Computed values

compound; symmetry; case; functional; remark; result
silicon carbide; P6₃mc; substitutional Sn on the Si site at the (3,1) single Shockley stacking fault on the (0001) plane, 4H polytype, Zhdanov notation read towards the Si face, charge state 0; HSE06 on r²SCAN geometries (VASP); not checked against measurements; "segregation energy at the site closest to the fault plane (relative to the bulk hexagonal site, negative if bound) 0.043 eV; segregation energy at the most stable site near the fault (relative to the bulk hexagonal site, negative if bound) -0.002 eV"
ruthenium metal; P6₃/mmc; silicon on a ruthenium site at an I1-type (0001) stacking fault; RPBE on r²SCAN geometries; not checked against measurements; "segregation energy at the site closest to the fault plane (negative = bound) -0.190 eV; segregation energy at the lowest-energy site near the fault (negative = bound) -0.189 eV"
GaP; F-43m; Y on Ga's site at the coherent twin boundary on (111), a rotation twin, charge 0; r²SCAN (VASP); not checked against measurements; "segregation energy at the site closest to the fault plane (negative = bound) -0.062 eV; segregation energy at the lowest-energy site near the fault (negative = bound) -0.128 eV; change in the fault energy per 1% of sites (of the Ga sites, estimated for a dilute random solution) -1.6 mJ/m²"
B_Si defect 3.0 Å beneath the Co/Si-terminated (100) surface of CoSi; -; -; RPBE on rescaled rev-vdW-DF2 geometries; the same calculation in rev-vdW-DF2 missed its lab check on pure metals; segregation energy relative to the equivalent site 4.4 Å below the surface (negative if this site is favored) 0.01 eV
gallium(III) nitride; P6₃mc; Te_N at the (0001) extrinsic stacking fault, net charge +1 e; HSE06 on r²SCAN geometries; not checked against measurements; "dopant segregation energy at the site closest to the fault plane, taken from the side of the polar fault with the lower dopant energy, negative values meaning segregation is favored 0.118 eV; dopant segregation energy at the most favorable site near the fault, taken from the side of the polar fault with the lower dopant energy, negative values meaning segregation is favored -0.063 eV"